DFT results

r²SCAN predicts that SnAl₂O₅ (Cmcm) has a density of 4.794 g/cm³, a mean distance to the nearest neighbour of 1.877 Å, a lattice constant a of 3.637 Å, a lattice constant b of 9.571 Å, a lattice constant c of 10.06 Å and a mean distance from the Sn site to its 6 nearest neighbours of 2.060 Å.
PET-OMat-S (machine-learned potential) gives NiRuNb₂ (P4/mmm) (lattice parameters set to W₂RuNi values) a lowest optical phonon at the zone centre (negative if imaginary) of 120.8 cm⁻¹.
LDA gives WZrNb (Imma) (lattice parameters set to NbVW values) a theoretical band gap of 0.00 eV.
AM05 predicts that NiRu₂W (P4/mmm) has a lowest optical phonon at the zone centre (negative if imaginary) of 110.8 cm⁻¹.